According to PBE+D3(BJ), a neutral S-on-Sn antisite defect (S_Sn) (site 2 of 2) in ordered TiSnS3.5Te0.5 in Pm (24-atom cell, from the pure elements) has a defect formation energy of 2.52 eV.
At the revTPSS level, a 2D form of BN in P-6m2 (1 layer) shows an ionization energy of 5.82 eV.
At the LDA level, NaTlF2 in R-3m shows a volume of 15.3 Å³/atom.
At the HSE06@PBE level, the (001) rock-salt BaO surface in Fm-3m (13.7 Å film) shows a calculated smallest direct gap of 3.391 eV. When bulk BaO (NaCl type, Fm-3m) is measured, the smallest direct gap is 3.98 eV (single crystal, 2 K, direct gap at X point).